Computed values

Randomly distributed Mo vacancies in AlMo3 [Pm-3n, cubic] (12.0 per 100 lattice sites, or 16% of the Mo sites) was studied in PBEsol, where its crystallographic density Dx equals 7.85 g cm⁻³ and its volumetric strain with respect to the ideal crystal with an equal number of sites (error bar of at least 0.5 percentage points) equals -3.8 %.
Within transition-state theory on rev-vdW-DF2//r2SCAN+rVV10, the reaction Hf(NMe2)4 → C8H23HfN4* + H* (by C-H scission, on the surface's metal atoms; Hf(NMe2)4 = tetrakis(dimethylamido)hafnium) at a full inhibitor layer of bis(dimethylamino)dimethylsilane (bound by SiMe2(NMe2)2 → SiC4H12N* + C2H6N*; 1.1 per nm²), less one molecule per cell, on clean TiN (100) facet (1.78 nm² cell, gas at 10 Pa) (remark: not checked against measurements; with estimated vibrations) is found to have a kB T² d ln k/dT for the reaction from the adsorbed state at 250 °C of 2.43 eV, a lg(k/s⁻¹) for the reaction starting from the adsorbed state, 250 °C of -10.3 and a log10 of the reaction probability per surface collision at 250 °C of -9.8.
wurtzite-structure GaN with 12.5% cation-site occupancy by titanium and 4.17% charge-compensating metal-site vacancies (stress-free, one quasi-random Ga40Ti6N48 cell) was studied in r2SCAN (remark: the same calculation in r2SCAN+rVV10 missed its lab check), where its electronic dielectric constant in the basal plane equals 5.65 and its ε∞ parallel to c equals 5.80.
Within LAK on r2SCAN geometries, an O vacancy (charge +1; the missing O was bonded to 1 In, 1 Ga and 1 Zn; nearest metals Ga at 2.0 Å, Zn at 2.0 Å, In at 2.9 Å, Ga at 3.1 Å and Ga at 3.2 Å) in amorphous mixed oxide of indium, gallium and zinc in the atomic proportions 1:2:1 (remark: not checked against measurements; a learned potential made the glass; this form is never the stable one in HSE06) is found to have a standard deviation of the full EPR spectrum due to In, Ga and H hyperfine splittings of 73.0 mT, a standard deviation of the complete electron paramagnetic resonance line shape from hyperfine coupling to all indium, gallium and hydrogen nuclei but the single largest contributor of 9.5 mT and a spin participation ratio (as a fraction of a cell of about 170 atoms) of 0.038.
Within r2SCAN+rVV10, an O atom (in C2H5O3Zn; bonded to 2 O) of the adsorbed product of the step O-ZnEt* + O3 → O-Zn(OOOEt)* (earlier: ZnEt2 binds at O-H and loses Et as C2H6) on hydroxylated w-ZnO(0001) with a bridging OH coverage of 5.6 nm⁻² (coverage 0.92 per nm²) (remark: the slab has an unscreened polarization field; the product may have lower forms) is found to have a shortest O-O bond distance of 1.42 angstrom, a longest O-O bond distance of 1.47 angstrom and a vertical offset Δz from the highest non-H atom of the pre-adsorption surface of 3.4 angstrom.
MoO2Cl2 adsorbed on a full inhibitor layer of acetic acid (bound by AcOH + OH* → C2H3O2* + H2O; 3.4 per nm²) on amorphous SiO2 with 4.1 OH per nm² (1.45 nm² cell) was studied in ωB97M-V//r2SCAN+rVV10 (remark: not checked against measurements; one patch of a glass that a learned potential made; the slab has a lower form), where its molecular ΔE_ads (negative for binding) equals -0.81 eV.
Within PBEsol, P42/nmc tetragonal Hf0.5Zr0.5O2 containing 6.25% germanium on the metal sites (clamped to the polar phase's (111) plane at +3% biaxial strain, in its own lowest orientation, one quasi-random Hf15Zr15Ge2O64 cell) (remark: not checked against measurements; the tetragonal cell is distorted, and is tetragonal only on average) is found to have a shortest pseudocubic lattice parameter of 5.072 angstrom, a second-longest pseudocubic lattice parameter of 5.133 angstrom and a largest pseudocubic lattice parameter of 5.239 angstrom.
Within LDA on r2SCAN+rVV10 geometries, a polar Pca2_1 Hf0.5Zr0.5O2(001) slab between the (110) faces of two tungsten electrodes shorted together (8 cation planes thick, ordered alloy, bcc W strained to fit the film, abrupt single-domain model, polarization counted from cubic fluorite, with 1/2 H added for each outermost cation at its top interface) (remark: not checked against measurements) is found to have an interface-averaged electron Schottky barrier in the up-polarized state minus that in the down-polarized state of -0.17 eV and an energy difference between the two polarisation directions (upward minus downward) of -0.13 J/m².
Within B2GP-PLYP-D3(BJ)//ωB97X-D3(BJ), gas-phase TeOCl2 fragmenting into TeOCl and atomic chlorine (remark: not checked against measurements) is found to have a BDE at 0 K of 2.62 eV.
[10-1](010) slip in Si2Zr [Cmcm, orthorhombic] (between atomic planes 1.54 Å apart, axes c < a < b) was studied in RPBE on r2SCAN geometries (remark: not checked against measurements), where its unstable stacking fault energy γ_usf with relaxation only normal to the slip plane equals 1511 mJ/m².
the reaction cyclo[C(CH3)(O)CHCHCHCH]* → (MeCp)* + O* on Ru(0001) was studied in RPBE//rev-vdW-DF2, where its intrinsic activation energy of the surface step, from the adsorbed reactant equals 0.31 eV.
Within HSE06, N_O in a-In2O3 (mean over 6 sites with 4 In around the replaced O) (remark: a learned potential made the glass; not checked against measurements, and a related check on crystals missed; the sites that gave a value needn't be typical) is found to have an energy of reaction of ½N2 with the oxygen vacancy of charge 0 to give a filled site of charge -1 (Fermi level at the bottom of the conduction band, negative if energetically favourable) of 0.96 eV and an energy of reaction of ½N2 with the oxygen vacancy of charge +2 to give a filled site of charge -1 (Fermi level at the bottom of the conduction band, negative if energetically favourable) of 2.07 eV.
An O atom (bonded to 4 Zn; 2.76 Å from the defect) at an O vacancy holding two H (charge 0; as two H on metals; the missing O was bonded to 1 In and 3 Zn; nearest metals Zn at 1.9 Å, Zn at 2.1 Å, Zn at 2.2 Å, In at 2.3 Å and Zn at 3.0 Å) in amorphous indium-zinc oxide (1:3 In:Zn) was studied in LAK on r2SCAN geometries (remark: such values missed their lab check; a learned potential made the glass), where its oxygen-17 quadrupolar coupling C_Q equals -1.70 MHz.
Within HSE06 on r2SCAN+rVV10 geometries, a two-dimensional α-type In2Se3 monolayer (at +1% biaxial strain, relaxed from a polar start, fourfold metal below and sixfold above) (remark: not checked against measurements) is found to have a theoretical energy gap of 1.5 eV.
AlMe2Cl adsorbed on hydroxylated anatase TiO2(001), with 4.7 terminal OH per nm² (coverage 0.78 per nm², intact) was studied in r2SCAN+rVV10 (remark: the real surface's reconstruction is left out; at best metastable, as a reacted form is lower in r2SCAN+rVV10), where its net atoms-in-molecules (Bader) charge on the adsorbate equals 0.06 e and its adsorption-induced vacuum level shift equals 0.37 eV.
Within rev-vdW-DF2, an adlayer of SiCl on Pt(111) (1.29 nm² cell) is found to have a Φ at 7.0 adsorbates per nm² of 5.32 eV and an average Bader charge per adsorbate at a coverage of 7.0 nm⁻² of 1.25 e.